The etch step SF6(g) → F (on 1 Si) + SF5 (near the surface, with no covalent bond to it), with the surface's N-Si and N-Si parted (SF6 breaking its S-F bond) on adsorbate-free β-Si3N4(10-10) (1.32 nm² cell) was studied in r²SCAN+rVV10, where its ZPE correction to E_ads (before reaction) equals 0.01 eV and its ZPE correction to ΔE_rxn (product relative to separated reactants) equals -0.08 eV.

Within RPBE//rev-vdW-DF2, the reaction Ru(CH2CHCH2)2* + O* → Ru(CH2CHCH2)* + CH2CHCH2O* on Ru(0001) (remark: the saddle is only one stage's, and another may be higher; a lower path, on which other bonds change too, may exist; the barrier may be far too high, as the path may not begin at the reactant's lowest pose; DFT didn't follow the whole path) is found to have an activation energy relative to the separately adsorbed reactants of 1.91 eV.

Be_i in CTa (Fm-3m) was studied in DFT-r2SCAN (remark: not checked against measurements), where its heat of solution of Be from bulk beryllium equals 3.64 eV.

Within a mean-field microkinetic model on r²SCAN+rVV10//rev-vdW-DF2 (worse than guessing on published processes), Hf(N(CH3)2)4/SiHCl3/H2 thermal ALD of HfSi on the Si-terminated HfSi(210) surface (axes b < c < a) (doses: 10 Pa for 2 s then 100 Pa for 10 s then 100 Pa for 10 s, with 5 s purges) (remark: this model missed its lab check; growth from the precursor alone may be false; the model has no sink for the precursor's carbon, so any that stays limits growth; some by-products' volatility is assumed; saturation is unsure, as dense layers rebuild the surface; no growth of HfSi, with solid C favoured; that may be false, as this functional puts deposition too far uphill) is found to have a net per-cycle Hf growth at 100 °C of 0.00 atoms/nm², a net per-cycle Si growth at 100 °C of 0.00 atoms/nm², a net per-cycle Hf growth at 200 °C of 0.00 atoms/nm² and a net per-cycle Si growth at 200 °C of 0.00 atoms/nm².

Ru(CO)4 adsorbed on Ru/Si-terminated CsCl-type RuSi(110) precovered with 14.4 Si per nm² (0.97 nm² cell) was studied in optB88-vdW//rev-vdW-DF2 (remark: the same calculation in rev-vdW-DF2 missed its lab check on clean surfaces; an adsorbed state may be short-lived), where its adsorption energy (negative values indicate binding) equals -2.18 eV.

polar orthorhombic HfO2 (space group 29) with cation-site Lu at 6.25% and compensating O vacancies on 1.56% of the O sublattice ((111) film at 0% biaxial strain, one quasi-random Hf30Lu2O63 cell, lowest unconstrained path found for polarization reversal in 32 formula units) was studied in DFT (LDA) (remark: not checked against measurements), where its ferroelectric switching barrier equals 46.6 meV per formula unit.

GaN(10-10) carrying 1.0 × 10¹⁴ HF cm⁻² on a termination of one NH2 per top Ga and one H per top N (0.99 nm² cell) was studied in r²SCAN+rVV10, where its Q_Bader (mean) of added F bound to 1 Ga equals -0.78 e and its mean bonded F-Ga interatomic distance, added F attached to 1 Ga equals 1.813 Å.

Within harmonic transition-state theory on RPBE//rev-vdW-DF2, the reaction Al(C2H5)2(MeCp)* → Al(C2H5)2* + (MeCp)* on Al-terminated D023-ZrAl3(110) (remark: a reactant or product has no intact minimum; the reactant is unbound in this method, so this means little) is found to have a log10(k_1/s⁻¹), forward step, T = 200 °C of 10.6, a log10(k_1/s⁻¹), forward step, T = 300 °C of 10.9 and a log10(k_1/s⁻¹), forward step, T = 400 °C of 11.2.

One impact of a neutral 25 eV Ar atom on clean monoclinic ZrO2(-111) surface (incident along the normal, on a line that passes 0.79 Å from O 1.2 Å below the top and 1.61 Å from Zr 1.2 Å below the top, slab at 0 K, at the moment of the greatest force on the projectile) was studied in r²SCAN molecular dynamics (remark: one trajectory, not a mean), where its force acting on the projectile equals 24.6 eV/Å, its projectile–O nearest-neighbor distance equals 1.76 Å, its depth of the projectile relative to the highest host atom (positive below, negative above) equals 0.16 Å and its projectile kinetic energy equals 7.37 eV.

Within DFT-HSE06, H_i in stibnite S3Sb2 is found to have a shortest H–S bond length, q = +1 of 1.35 Å and a shortest H–Sb bond length, q = -1 of 1.74 Å.

Within DFT-HSE06, a Si dangling bond (backed by three Si, a centre of the Pb family) near the interface of SiO2/Si0.75Ge0.25(110) strained to Si (0.7 Å into the Si0.75Ge0.25 from interface 2, total charge 0, reaction: Si• + H2O → Si-OH + H) (remark: one path at one site in one model; the bonds that change differ from those named; the released atom ends up bonded, not free; the products have a lower arrangement; not checked against measurements) is found to have a final-state energy relative to the isolated neutral dangling bond and gas-phase H2O of 0.70 eV.

Within LC-ωPBE-D3(BJ)/SMD//B3LYP-D4, the aqueous cleavage of the W-O bond of WO2(OH)-OWO2OH (a cluster model of WO3) by F⁻ (2 further explicit waters, etchant at 1 mol/L, a path on which the metal first binds the new group) (remark: this method missed its lab check; includes the metal's uptake of water; the metal may hold too few waters; forms with a further bridge, which can be much lower, were left out) is found to have a Gibbs free energy of the reactant complex relative to the separated reactants at 25 °C of -55.8 kJ/mol, a ΔG‡(TS1) vs. separated reactants (W–F formation, 25 °C) of -43.9 kJ/mol, a Gibbs free energy of the intermediate (bond intact, new non-water ligand on the metal) relative to the separated reactants at 25 °C of -81.2 kJ/mol, a free-energy change from the separated reactants to the second transition state (W–O bond scission accompanied by hydrogen transfer) at 25 °C of -45.8 kJ/mol and a free energy of the product complex with respect to the isolated reactants at 25 °C of -62.6 kJ/mol.

Within r²SCAN ΔSCF, a Zn atom (with a share of the trapped electrons; neighbours O at 1.85 and 2.36 Å; nearest metal Ga at 2.39 Å; 1.89 Å from the defect) at an O vacancy (charge 0; the missing O was bonded to 2 Ga and 1 Zn; nearest metals Ga at 1.7 Å, Zn at 1.9 Å, Ga at 2.9 Å, Ga at 3.0 Å and Ga at 3.6 Å) in amorphous Ga-Zn oxide (Ga:Zn = 1:1) (remark: not checked against measurements; a learned potential made the glass; includes a lasting rearrangement of the glass) is found to have a core-electron binding energy shift ΔCEBE of Zn 2p from the Zn mean in the defect-free film of 0.78 eV.

an isolated Ge atom dissolved interstitially in an amorphous Si-rich SiN:H dielectric (H atomic fraction 13%) (mean over cells' lowest sites) was studied in r²SCAN+rVV10 on r²SCAN geometries (remark: not checked against measurements; the glass is a bond-switching model; a charge between them is left out, as it didn't stay on the guest; inside a band), where its (4+/2+) defect level above the top of the valence band equals -0.68 eV.

an additional He atom in a-WSi2 (mean over cells, without zero-point energy) was studied in RPBE on rescaled r²SCAN geometries (remark: not checked against measurements; for H in metallic glasses such barriers are mostly above the measured ones; a learned potential made the glass), where its activation energy for permeation per atom, referenced to gaseous He equals 3.78 eV.

the gas-phase dissociative electron attachment e⁻ + SbCl2(OSiMe3) → SbCl2⁻ + OSiMe3 was studied in ωB97M-V//ωB97X-D3(BJ) (remark: not checked against measurements; a ground state's spin is unsure), where its thermochemical onset at 0 K equals 1.95 eV.